omega-phase Zr / DFT (PBEsol) / a 4.968 angstrom / c-axis lattice parameter 3.103 angstrom / ρ 6.852 g/cm³ / mean nearest-neighbour distance 2.946 angstrom / minimum nearest-neighbour distance 2.868 angstrom [expt.: a = 5.036, c = 3.109 Å (ω (hexagonal), metastable after pressure release), density 6.59 g/cm³ (ω)]
FeCoB2 (Pmn21), aluminum replacing iron (Al_{Fe}), with 12.5% aluminum / DFT (PBEsol) / a 3.001 angstrom / lattice constant b 5.206 angstrom / c-axis lattice parameter 3.930 angstrom / avg. dopant–NN distance (7 neighbors) 2.223 angstrom / change in average atomic volume 0.600 %
sinoite (Si2N2O), chlorine replacing oxygen (Cl_{O}), site fraction 1/6 / DFT-LDA / a 9.217 angstrom / lattice constant b 5.496 angstrom / c-axis lattice parameter 4.840 angstrom / avg. dopant–NN distance (2 neighbors) 2.205 angstrom / change in average atomic volume 3.651 %
GeSi7 (R3m), As substituting for Ge, under +1% of biaxial strain in the (0001) plane ({111} on the underlying cubic axes), 1 in 4 / DFT-LDA / a 3.884 angstrom / c-axis lattice parameter 37.25 angstrom / avg. dopant–NN distance (4 neighbors) 2.426 angstrom / change in average atomic volume -0.507 %
Li2CN2 (I4/mmm), silicon replacing nitrogen (Si_{N}), site fraction 1/18 / DFT (PBE) / a 3.785 angstrom / c-axis lattice parameter 8.777 angstrom / mean dopant–nearest-neighbour distance 1.741 angstrom / change in average atomic volume 5.180 %
Ni4Si3Ge (Pm) / DFT (PBEsol) / a 5.181 angstrom / lattice constant b 3.358 angstrom / c-axis lattice parameter 5.585 angstrom / β angle of the conventional unit cell 90.07 °
TiIrO4 (Cmmm) / DFT (PBE) / a 6.480 angstrom / lattice constant b 6.529 angstrom / c-axis lattice parameter 3.086 angstrom
Co2NiSi6 (P-3m1), iron replacing cobalt (Fe_{Co}), with 25% iron / DFT (PBE) / a 3.796 angstrom / c-axis lattice parameter 9.349 angstrom / avg. dopant–NN distance (8 neighbors) 2.320 angstrom / change in average atomic volume 0.273 %